formula  space group  case  functional  result
MgS4Se4Zn7  P1, no. 1  -  GW (G₀W₀@r2SCAN)  calculated largest energy gap near the Fermi level 3.129 eV; calculated ε(lowest unoccupied) − ε(highest occupied) 3.129 eV
Ag2CdS3SiTe  Cm, no. 8  bromine on the tellurium site (BrTe), 1 of 4 replaced  r2SCANh  calculated largest energy gap near the Fermi level 1.088 eV; calculated ε(lowest unoccupied) − ε(highest occupied) 0.000 eV
BaLa2S4  Cmcm, no. 63  neutral interstitial fluorine (F_{i}), simulation box of 28 atoms  HISS  calculated largest energy gap near the Fermi level 2.416 eV; calculated ε(lowest unoccupied) − ε(highest occupied) 0.163 eV; net spin magnetisation per cell 1 μB; largest local spin magnetic moment μ_spin 0.302 μB
AlB2Ga2P5  Cm, no. 8  germanium on the gallium site (GeGa) (site 2 of 2), 1 of 10 replaced  r2SCAN+SOC  calculated largest energy gap near the Fermi level 0.971 eV; calculated ε(lowest unoccupied) − ε(highest occupied) 0.000 eV
AlN6Sc5  P-3m1, no. 164  cadmium on the scandium site (CdSc) (site 3 of 3), 1 of 20 replaced  PBEsol  calculated largest energy gap near the Fermi level 0.347 eV; calculated ε(lowest unoccupied) − ε(highest occupied) 0.000 eV
Br5CsMgRb2  Immm, no. 71  -  LDA  calculated largest energy gap near the Fermi level 3.488 eV; calculated ε(lowest unoccupied) − ε(highest occupied) 3.488 eV
KYRuH6  F-43m  neutral O interstitial, 36-atom cell  r²SCAN  calculated largest energy gap near the Fermi level 2.361 eV; calculated ε(lowest unoccupied) − ε(highest occupied) 2.361 eV
dreyerite (BiO4V)  -  -  LDA  calculated largest energy gap near the Fermi level 2.593 eV; calculated ε(lowest unoccupied) − ε(highest occupied) 2.593 eV
Ga5In2P7  Cm, no. 8  tin on the indium site (SnIn) (site 2 of 2), 1 of 4 replaced  r2SCAN+rVV10  calculated largest energy gap near the Fermi level 1.389 eV; calculated ε(lowest unoccupied) − ε(highest occupied) 0.000 eV
Al2GaIn4N7  Cm, no. 8  -  r²SCAN  calculated largest energy gap near the Fermi level 0.943 eV; calculated ε(lowest unoccupied) − ε(highest occupied) 0.943 eV
BaCr2O8Zn  R-3, no. 148  neutral zinc on the chromium site (ZnCr), simulation box of 36 atoms  HSE06  calculated largest energy gap near the Fermi level 2.672 eV; calculated ε(lowest unoccupied) − ε(highest occupied) 2.672 eV; net spin magnetisation per cell 4 μB; largest local spin magnetic moment μ_spin 0.964 μB
Al2As3In4P3  P3m1, no. 156  -  HSE06  calculated largest energy gap near the Fermi level 1.404 eV; calculated ε(lowest unoccupied) − ε(highest occupied) 1.404 eV
AlGa2InP4  P1, no. 1  neutral gallium vacancy (VGa) (site 2 of 2), simulation box of 48 atoms  WC  calculated largest energy gap near the Fermi level 1.209 eV; calculated ε(lowest unoccupied) − ε(highest occupied) 0.000 eV
GaIn2N4Sc  R3m, no. 160  -  r²SCAN  calculated largest energy gap near the Fermi level 1.698 eV; calculated ε(lowest unoccupied) − ε(highest occupied) 1.698 eV
In2GaAl3As6  P1  -  HSE06  calculated largest energy gap near the Fermi level 1.493 eV; calculated ε(lowest unoccupied) − ε(highest occupied) 1.493 eV
LaPbO2Cl  P21/m  -  HSE12  calculated largest energy gap near the Fermi level 4.567 eV; calculated ε(lowest unoccupied) − ε(highest occupied) 4.567 eV